Computed values

According to evGW0, BiCdSe2Br in Pnma has a computed energy band gap of 2.5 eV. At the r²SCAN level, ordered Mg0.5Zn0.5Ga (110) in P4/mmm, #123 shows a γ_surf of 0.7 J m-2. According to r²SCAN+rVV10, Ag6MgS4 in P42/nmc has a net magnetization of 0.0 Bohr magnetons per atom. According to r²SCAN+rVV10, dysprosium molybdenum oxide (Dy6MoO12) in R-3, #148 has a calculated density of 8.29 g/cm3 and an E_compound − E_competing phases of -6 meV per atom.